{"formula": "CsRbPdCl4 (cesium rubidium palladium chloride)", "sg": "Pmmm, orthorhombic", "xc": "SevenNet-l3i5 (machine-learned potential)", "G_Hill [GPa]": 5.40, "polycrystalline Young's modulus (Hill) [GPa]": 13.81, "Poisson's ratio (Voigt–Reuss–Hill average)": 0.278, "aggregate compressional wave velocity V_P [km s⁻¹]": 2.420, "transverse wave speed c_T in a polycrystalline solid [km s⁻¹]": 1.343, "Debye temperature from elastic wave velocities [K]": 133.7}
{"formula": "CsPd2H (cesium palladium hydride)", "sg": "Fd-3m, cubic", "xc": "DFT (r2SCAN)", "electron band mass [m_e]": 0.50}
{"formula": "TiV5Al2C4 (titanium vanadium aluminum carbide)", "sg": "P3m1, trigonal", "xc": "r²SCAN+rVV10", "atomic volume [Å3/atom]": 11}
{"formula": "Ag4S3O3", "sg": "P1, triclinic", "xc": "DFT (PBEsol)", "remark": "doubtful: the gap is so narrow that the bands may be crossed or inverted", "calculated VBM–CBM gap [eV]": 0.1}
{"formula": "intermetallic TaNiGa", "sg": "F-43m, cubic", "case": "+2% equibiaxial strain in (001)", "xc": "TPSS", "atomic volume [Å3/atom]": 16}
{"formula": "Ti4PdAu", "sg": "Cmmm", "xc": "PET-OMat-S (machine-learned potential)", "atomic volume [Å3/atom]": 17}
{"formula": "Ba2IrO4 (barium iridium oxide)", "sg": "I4/mmm, tetragonal", "case": "under biaxial strain of +1% in the (110) plane, other dimensions fixed", "xc": "PET-MAD-S 1.6 (machine-learned potential)", "lowest q = 0 optical phonon frequency ν_opt (minus sign if imaginary) [cm-1]": 93.37}
{"formula": "fcc Pd", "case": "-1.6% equibiaxial strain in (110)", "xc": "LAK", "DOS within ~0.2 eV of E_F [states/eV per atom]": 2.246, "mean magnitude of the group velocity on the Fermi surface [10⁵ m/s]": 2.681, "unscreened plasma energy averaged over polarisation directions [eV]": 6.708, "directionally averaged resistivity–mean free path product [10⁻¹⁶ Ω m²]": 4.946, "strain-induced change in total energy [meV per atom]": 3.779, "mean in-plane stress σ_∥ (positive = tensile) [GPa]": -2.424, "expt.": "unstrained Pd (Fm-3m): plasma energy 6.5 eV (crystalline, Drude range up to 0.16 eV, damping 0.16 eV, optical)"}
{"formula": "intermetallic MgNi", "sg": "R-3m, rhombohedral", "xc": "MS0", "calculated VBM–CBM gap [eV]": 0.0}
{"formula": "intermetallic LaAu2Sn2", "sg": "P2_1/m, monoclinic", "xc": "hybrid DFT (HSE06)", "atomic volume [Å3/atom]": 24}
{"formula": "La2Sc2Ge2N", "sg": "I4/mmm, tetragonal", "xc": "DFT (r2SCAN)", "phonon-limited in-plane resistivity ρ_ab at room temperature [μΩ cm]": 159.6, "phonon-induced electrical resistivity in the c direction at room temperature [μΩ cm]": 202.9, "electron-phonon mass enhancement parameter λ": 0.582, "mean free path of electrons at room temperature [nm]": 1.593}
{"formula": "Au2HgSiS3Se", "sg": "Cm, monoclinic", "xc": "DFT (r2SCAN)", "heat of formation [eV per atom]": -0.3}
{"formula": "BeInAlSe4 (beryllium indium aluminum selenide)", "sg": "I-4, tetragonal", "xc": "hybrid DFT (HSE06)", "heat of formation [eV per atom]": -0.9}
{"formula": "MgSeO4", "sg": "I-4, tetragonal", "case": "-0.75% equibiaxial strain in (001)", "xc": "PBE0+SOC", "calculated direct band gap [eV]": 7.073}
{"formula": "TiSiC2", "sg": "P6_3mc, hexagonal", "xc": "PET-OMat-S (machine-learned potential)", "B_0 [GPa]": 180}
{"formula": "PdAu7", "sg": "Fm-3m", "xc": "EAM (force field)", "G_Hill [GPa]": 30.47, "polycrystalline Young's modulus (Hill) [GPa]": 86.27, "elastic stiffness c11 [GPa]": 192.3, "elastic stiffness c12 [GPa]": 159.8, "elastic stiffness c44 [GPa]": 46.39, "Poisson's ratio (Voigt–Reuss–Hill average)": 0.416}
{"formula": "Cs2SrZn2Se3S", "sg": "Cm, monoclinic", "xc": "GW (G₀W₀@r²SCAN)", "calculated VBM–CBM gap [eV]": 3.4}
{"formula": "WOCl4", "sg": "I4", "xc": "r²SCAN+rVV10", "remark": "without LO-TO splitting", "highest optical phonon frequency at Γ [cm-1]": 821}
{"formula": "TiAl2Si2 (titanium aluminum silicide)", "sg": "P-3m1, trigonal", "xc": "r²SCAN-L", "atomic volume [Å3/atom]": 17}
{"formula": "FeAlO4", "sg": "P21/c", "case": "on the lattice of RuAlO4", "xc": "PBEsol+SOC", "total magnetic moment per atom [μ_B/atom]": 0.5}
{"formula": "Au2CdSiS3Te", "sg": "Cm", "xc": "DFT (PBEsol)", "remark": "doubtful: it relaxed to a cell whose proportions differ from the given one's by over 8%", "Debye temperature from elastic wave velocities [K]": 169.1}
{"formula": "A15 Mo3Ir", "case": "under 5 GPa", "xc": "DFT (PBEsol)", "atomic volume [Å3/atom]": 15}
{"formula": "SrHe2TiF6", "sg": "Fm-3m", "xc": "DFT (r2SCAN)", "lowest q = 0 optical phonon frequency ν_opt (minus sign if imaginary) [cm-1]": 36.74, "average ε_∞": 2.013, "mean long-wavelength refractive index": 1.419, "Δn (n_e − n_o)": 0.000}
{"formula": "Sc4PAsSb2", "sg": "P2/m, monoclinic", "xc": "hybrid DFT (HSE06)", "heat of formation [eV per atom]": -1.4}
{"formula": "Ba2MgInZn2Ga4", "sg": "C222, orthorhombic", "case": "-1% equibiaxial strain in (001)", "xc": "r²SCAN+rVV10+SOC", "atomic volume [Å3/atom]": 23}
{"formula": "intermetallic NbMoCu", "sg": "P4/nmm, tetragonal", "xc": "PET-OMat-S (machine-learned potential)", "B_0 [GPa]": 187}
{"formula": "intermetallic HfAuZn2", "sg": "F-43m, cubic", "xc": "DFT (PBEsol)", "room-temperature resistivity [μΩ cm]": 27}
{"formula": "LuCuO2", "sg": "R-3m", "case": "+2% biaxial strain in the (10-10) plane", "xc": "B3PW91", "calculated direct band gap [eV]": 4.546}
{"formula": "Ta3TiV2N6 (tantalum titanium vanadium nitride)", "sg": "P-6, hexagonal", "xc": "DFT (PBEsol)", "remark": "without LO-TO splitting", "highest optical phonon frequency at Γ [cm-1]": 710}
{"formula": "Mg2Zn3O5 (magnesium zinc oxide)", "sg": "R3m, rhombohedral", "xc": "DFT (r2SCAN)", "electron band mass [m_e]": 0.27}
{"formula": "Hf2PdAl3", "sg": "R-3m", "xc": "hybrid DFT (HSE06)", "DOS within ~0.2 eV of E_F [states/eV per atom]": 0.503}
{"formula": "TaPd2Pt", "sg": "P4/mmm", "xc": "revTPSS", "atomic volume [Å3/atom]": 15}